Calculated properties

## NiAl (Pm-3m, #221), [011]-oriented step edge on the aluminum-terminated (100) face, unreconstructed, one layer high, from the vicinal (2 -1 1) surface with terraces 4.0 Å wide, third lowest-energy edge termination in PBEsol at midway chemical potentials, whose least coordinated atom is Al with 4 neighbours, with 1 more Al atom per period than the crystal and its terraces would have, for the Ni atom with 11 neighbours within 2.98 Å
PBEsol results
outward displacement from the bulk position normal to the vicinal surface: -0.12 angstrom
average bond length change relative to bulk: -1.5 %
centre of the occupied d band (ε_d − E_F): -2.47 eV

## amorphous In-Ga-Zn oxide (In:Ga:Zn = 2:3:1), Ga atom (bonded to 5 O; 3.56 Å from the defect) at an O vacancy (charge +2; the missing O was bonded to 1 In and 2 Ga; nearest metals In at 2.1 Å, Ga at 2.3 Å, Ga at 2.5 Å, Ga at 2.6 Å and Ga at 3.5 Å)
r²SCAN results
remark: such values missed their lab check; a learned potential made the glass
NQCC C_Q for Ga-71: 14.5 MHz
asymmetry parameter of the nuclear quadrupole interaction: 0.71